ordered Sr0.5Ca1.5Cd2P3 [Cm] by r2SCAN -> energy of formation -0.85 eV/atom
MgHfFe4 [F-43m], Os substituting for Fe, 1 in 16 by r2SCAN -> density of states within about 0.4 eV of the Fermi level 0.772 states/eV per atom, spin polarisation near the Fermi level -38.73 %, net spin moment of the cell 30.09 μB, largest spin moment on one atom 2.406 μB
MgPb2I6 [C2/m], sheet, 1 layer by HSE06+D3 -> ionization energy 6.68 eV
Mn2AuC [R-3m] by HSE03 -> density of states within about 0.2 eV of the Fermi level 0.335 states/eV per atom, spin polarisation near the Fermi level -43.86 %, largest spin moment on one atom 2.981 μB
Mg4BeZnS4Se2 [Amm2] by r2SCAN (remark: doubtful: it includes the strain energy of another functional's geometry) -> energy of formation -1.21 eV/atom
Sr2HgO2Br2 [C2/m], In substituting for Hg, 1 in 4 by r2SCAN -> net spin moment of the cell 1 μB, largest spin moment on one atom 0.202 μB
Zr2PdH2 [I4/mmm], (100) face, 9.5 Å thick by HSE06 (remark: doubtful: it includes the strain energy of another functional's geometry) -> surface energy 1.79 J/m2
Ti2Pt3Cu3 [R32], Pd substituting for Pt, 1 in 12 by vdW-DF2 -> density of states within about 0.4 eV of the Fermi level 0.425 states/eV per atom
Fe8Si [I4/mmm] by LDA -> net moment 0.00 μB/atom
B2 ruthenium aluminide [Pm-3m] by r2SCAN -> density of states within about 0.4 eV of the Fermi level 0.730 states/eV per atom
HfMoSi [P31m] by HSE06 -> density of states within about 0.4 eV of the Fermi level 0.659 states/eV per atom
LaY5Sb6 [C2/m], (010) face, 6.5 Å thick by PBEsol -> work function 3.96 eV
RhAu3Cu4 [C2/m], (100) surface, 10.0 Å film by r2SCAN+SOC -> density of states within about 0.2 eV of the Fermi level 0.395 states/eV per atom
ordered In0.875Ga0.125P0.875As0.125 [Pm], point defect S_P (site 5 of 7), site fraction 1/14 by optB86b-vdW -> calculated widest gap near the Fermi level 0.341 eV, calculated gap between filled and empty levels 0.000 eV
ZrSn3Te7S [Pm] by r2SCAN+D3(BJ) (remark: doubtful: it includes the strain energy of another functional's geometry) -> energy of mixing from ZrSn3S8 and ZrSn3Te8 in the P2/m structure 13.35 meV/atom
LaZrTe3 [C2/m], (110) face, 7.8 Å thick by PET-MAD-S 1.6 (machine-learned potential) -> surface energy 0.49 J/m2
ilmenite-type magnesium titanate, point defect Cd_Ti, 12.5% Cd-doped by HSE06 -> lattice constant a 5.080 Å, lattice constant c 13.97 Å, mean distance from the doped site to its 6 nearest neighbours 2.173 Å, change in volume per atom 2.265 %
ordered Cs0.5Rb0.5Na2As0.25P0.75 [Fmm2] by HSE06 -> energy of mixing from CsRbNa4As2 and CsRbNa4P2 in the Pmm2 structure 0.281 meV/atom
magnesium tungstate [I4_1/a] by PBEsol (remark: doubtful: the cell is unstable against strain in DFT) -> elastic constant C11 143.7 GPa, elastic constant C12 94.75 GPa, elastic constant C13 79.79 GPa, elastic constant C33 138.4 GPa, elastic constant C44 3.85 GPa
RbEuS2O8 [C2/c], point defect Br_O (site 2 of 4), site fraction 1/32 by HSE06 -> calculated gap between filled and empty levels 0.038 eV, net spin moment of the cell 25 μB, largest spin moment on one atom 6.253 μB
Mg2Cd3S2Se3 [Cm] by r2SCAN -> lattice constant a 21.88 Å, lattice constant b 4.205 Å, lattice constant c 5.930 Å
Mg14GaSn [Amm2] by LDA -> density of states within about 0.4 eV of the Fermi level 0.387 states/eV per atom
Hf2TaS3Te3 [Cm], free-standing 2D crystal, 1 monolayer by HSE03 -> calculated band gap 0.00 eV
Ti3TaPt2Al6 [Imm2], neutral Al vacancy (site 2 of 6), 24-atom cell by HSE06 (remark: doubtful: the average over energy may be far from the value at the Fermi level itself, and can even change the other way) -> density of states within about 0.4 eV of the Fermi level 0.473 states/eV per atom
CuZnBi, point defect Se_Bi in a sheet, site fraction 1/8 by r2SCAN (remark: doubtful) -> density of states within about 0.4 eV of the Fermi level 0.239 states/eV per atom
Pt4NiCu11 [Fmmm], neutral Pt-on-Cu antisite (site 5 of 5), 32-atom cell, from the pure elements by r2SCAN+SOC (remark: doubtful: it includes the strain energy of another functional's geometry) -> defect formation energy 0.13 eV
ZrNbSn2Te2Se6 [Pm] by rev-vdW-DF2 -> density of states within about 0.4 eV of the Fermi level 0.327 states/eV per atom, energy of mixing from ZrNbSn2Te8 and ZrNbSn2Se8 in the Pm structure 2.860 meV/atom
Co5BSi2 [I4/mcm], (101) face, 7.7 Å thick by PBEsol -> net moment 0.43 μB/atom
SrBi2O6 [P-31m], point defect Au_Bi, site fraction 1/6 by HSE06 -> lattice constant a 5.491 Å, lattice constant c 5.388 Å, mean distance from the doped site to its 6 nearest neighbours 1.980 Å, change in volume per atom -1.869 %
MoSi2-type Au2Al [I4/mmm], (100) face, 11.7 Å thick by HISS -> work function 4.58 eV
CdPbP2 [I-42d] by HSEsol -> calculated band gap 0.00 eV
cubic cesium manganese chloride, point defect Bi_Mn, site fraction 1/8 by LDA (remark: doubtful: it includes the strain energy of another functional's geometry) -> substitution energy 1.82 eV